Simulation summary

r2SCAN+rVV10 predicts that KCrO3(IO3) (P2_1/c, #14) has an average partial charge on potassium by Bader partitioning of 0.89 e, an average partial charge on chromium by Bader partitioning of 2.18 e, an average partial charge on iodine by Bader partitioning of 2.72 e and an average partial charge on oxygen by Bader partitioning of -0.96 e.